crystal & space group & system & functional & result \\
\hline
AuCd2Pd & Fm-3m & wavelength: 633, thickness: 10 & DFT-PBEsol & yellowness (b*) 31; C* value in CIELAB colour space 32; solar absorption efficiency of a flat surface 22 %; luminous transmittance in daylight (10 nm film) 60 %; spectral width of the hyperbolic region 0.00 eV; reflectivity difference ΔR between polarisations at λ = 633 nm 0 points \\
NbTe4 (niobium tetratelluride) & P4/mcc & wavelength: 633, thickness: 10 & DFT-r2SCAN & yellowness (b*) 0.00; C* value in CIELAB colour space 1; solar absorption efficiency of a flat surface 56 %; luminous transmittance in daylight (10 nm film) 25 %; spectral width of the hyperbolic region 0.00 eV; reflectivity difference ΔR between polarisations at λ = 633 nm 17 points \\
Ni4P5S3 & R3 & wavelength: 633, thickness: 200 & DFT-r2SCAN & yellowness (b*) -2; C* value in CIELAB colour space 2; solar absorption efficiency of a flat surface 51 %; luminous transmittance in daylight (200 nm film) 0.0 %; spectral width of the hyperbolic region 0.00 eV; reflectivity difference ΔR between polarisations at λ = 633 nm 2 points \\
CaMgPd & P4/nmm & wavelength: 800, thickness: 10 & DFT-PBEsol & yellowness (b*) 16; C* value in CIELAB colour space 16; solar absorption efficiency of a flat surface 29 %; luminous transmittance in daylight (10 nm film) 46 %; spectral width of the hyperbolic region 0.00 eV; reflectivity difference ΔR between polarisations at λ = 800 nm 5 points \\
Ca2InN & Cmcm & wavelength: 633, thickness: 10 & r2SCAN+rVV10 & yellowness (b*) 3; C* value in CIELAB colour space 4; solar absorption efficiency of a flat surface 52 %; luminous transmittance in daylight (10 nm film) 41 %; spectral width of the hyperbolic region 1.19 eV; reflectivity difference ΔR between polarisations at λ = 633 nm 25 points \\
Zr2SeS2 & C2/m & wavelength: 633, thickness: 200 & DFT-PBEsol & yellowness (b*) 1; C* value in CIELAB colour space 2; solar absorption efficiency of a flat surface 54 %; luminous transmittance in daylight (200 nm film) 0.0 %; spectral width of the hyperbolic region 0.00 eV; reflectivity difference ΔR between polarisations at λ = 633 nm 5 points \\
Ca2N (dicalcium nitride) & R-3m & wavelength: 633, thickness: 200 & DFT-PBEsol & yellowness (b*) -5; C* value in CIELAB colour space 5; solar absorption efficiency of a flat surface 68 %; luminous transmittance in daylight (200 nm film) 2 %; spectral width of the hyperbolic region 0.85 eV; reflectivity difference ΔR between polarisations at λ = 633 nm 19 points \\
CaAgAl2 & R-3m & wavelength: 350, thickness: 10 & DFT-PBEsol & yellowness (b*) 4; C* value in CIELAB colour space 4; solar absorption efficiency of a flat surface 34 %; luminous transmittance in daylight (10 nm film) 27 %; spectral width of the hyperbolic region 0.00 eV; reflectivity difference ΔR between polarisations at λ = 350 nm 6 points \\
half-Heusler MgCuSb & F-43m & wavelength: 250, thickness: 10 & DFT-PBEsol & yellowness (b*) -10; C* value in CIELAB colour space 10; solar absorption efficiency of a flat surface 53 %; luminous transmittance in daylight (10 nm film) 17 %; spectral width of the hyperbolic region 0.00 eV; reflectivity difference ΔR between polarisations at λ = 250 nm 0 points \\
Au2Ga3Li3 & P-4m2 & wavelength: 633, thickness: 10 & DFT-PBEsol & yellowness (b*) -2; C* value in CIELAB colour space 3; solar absorption efficiency of a flat surface 27 %; luminous transmittance in daylight (10 nm film) 20 %; spectral width of the hyperbolic region 0.00 eV; reflectivity difference ΔR between polarisations at λ = 633 nm 8 points \\
Au2Na2Sn & R-3m & wavelength: 633, thickness: 10 & DFT-PBEsol & yellowness (b*) 8; C* value in CIELAB colour space 10; solar absorption efficiency of a flat surface 33 %; luminous transmittance in daylight (10 nm film) 26 %; spectral width of the hyperbolic region 0.00 eV; reflectivity difference ΔR between polarisations at λ = 633 nm 11 points \\
Ge3Li2Ni & P6_3/mmc & wavelength: 155, thickness: 10 & DFT-r2SCAN & yellowness (b*) 3; C* value in CIELAB colour space 3; solar absorption efficiency of a flat surface 35 %; luminous transmittance in daylight (10 nm film) 19 %; spectral width of the hyperbolic region 0.00 eV; reflectivity difference ΔR between polarisations at λ = 155 nm 19 points \\
Cu3LiS8 & R-3 & wavelength: 633, thickness: 10 & DFT-PBEsol & yellowness (b*) -24; C* value in CIELAB colour space 24; solar absorption efficiency of a flat surface 56 %; luminous transmittance in daylight (10 nm film) 77 %; spectral width of the hyperbolic region 0.00 eV; reflectivity difference ΔR between polarisations at λ = 633 nm 9 points \\
GeSb (germanium antimonide) & Fm-3m & wavelength: 532, thickness: 10 & DFT-PBEsol & yellowness (b*) 0.00; C* value in CIELAB colour space 0.00; solar absorption efficiency of a flat surface 7 %; luminous transmittance in daylight (10 nm film) 16 %; spectral width of the hyperbolic region 0.00 eV; reflectivity difference ΔR between polarisations at λ = 532 nm 0 points \\
Au2Ca & I4/mmm & wavelength: 633, thickness: 10 & DFT-PBE & yellowness (b*) 19; C* value in CIELAB colour space 21; solar absorption efficiency of a flat surface 43 %; daylight transmission through a film of thickness 10 nm 26 %; spectral width of the hyperbolic region 0.00 eV \\
InMgPd2 & Fm-3m & wavelength: 633, thickness: 10 & DFT-PBEsol & yellowness (b*) 24; C* value in CIELAB colour space 26; solar absorption efficiency of a flat surface 26 %; luminous transmittance in daylight (10 nm film) 59 %; spectral width of the hyperbolic region 0.00 eV; reflectivity difference ΔR between polarisations at λ = 633 nm 0 points \\
LiO4Ti2 & Imm2 & wavelength: 633, thickness: 200 & DFT-PBEsol & yellowness (b*) 1; C* value in CIELAB colour space 22; solar absorption efficiency of a flat surface 67 %; luminous transmittance in daylight (200 nm film) 17 %; spectral width of the hyperbolic region 1.66 eV; reflectivity difference ΔR between polarisations at λ = 633 nm 32 points \\
GaGePt & F-43m & wavelength: 300, thickness: 10 & DFT-PBEsol & yellowness (b*) 1; C* value in CIELAB colour space 4; solar absorption efficiency of a flat surface 35 %; luminous transmittance in daylight (10 nm film) 26 %; spectral width of the hyperbolic region 0.00 eV; reflectivity difference ΔR between polarisations at λ = 300 nm 0 points \\
ScGa2Al3 & P4/mmm & wavelength: 633, thickness: 10 & DFT-PBEsol & yellowness (b*) -2; C* value in CIELAB colour space 2; solar absorption efficiency of a flat surface 24 %; luminous transmittance in daylight (10 nm film) 10 %; spectral width of the hyperbolic region 0.00 eV; reflectivity difference ΔR between polarisations at λ = 633 nm 3 points \\
AlOs2Zr & Fm-3m & wavelength: 633, thickness: 10 & DFT-PBE & yellowness (b*) 10; C* value in CIELAB colour space 11; solar absorption efficiency of a flat surface 48 %; daylight transmission through a film of thickness 10 nm 15 %; spectral width of the hyperbolic region 0.00 eV \\
V2S5 (vanadium pentasulfide) & C2/m & wavelength: 633, thickness: 200 & DFT-PBEsol & yellowness (b*) 4; C* value in CIELAB colour space 4; solar absorption efficiency of a flat surface 53 %; luminous transmittance in daylight (200 nm film) 0.0 %; spectral width of the hyperbolic region 0.58 eV; reflectivity difference ΔR between polarisations at λ = 633 nm 8 points \\
PdPtY2 & Fm-3m & wavelength: 633, thickness: 10 & DFT-PBEsol & yellowness (b*) 13; C* value in CIELAB colour space 14; solar absorption efficiency of a flat surface 41 %; luminous transmittance in daylight (10 nm film) 42 %; spectral width of the hyperbolic region 0.00 eV; reflectivity difference ΔR between polarisations at λ = 633 nm 0 points \\
Ca3YTe4 & Pm-3m & wavelength: 633, thickness: 10 & DFT-r2SCAN & yellowness (b*) -13; C* value in CIELAB colour space 13; solar absorption efficiency of a flat surface 71 %; daylight transmission through a film of thickness 10 nm 92 %; spectral width of the hyperbolic region 0.00 eV \\
Bi2SrZn & I4/mmm & wavelength: 677, thickness: 10 & DFT-r2SCAN & yellowness (b*) -10; C* value in CIELAB colour space 11; solar absorption efficiency of a flat surface 48 %; luminous transmittance in daylight (10 nm film) 28 %; spectral width of the hyperbolic region 1.09 eV; reflectivity difference ΔR between polarisations at λ = 677 nm 12 points \\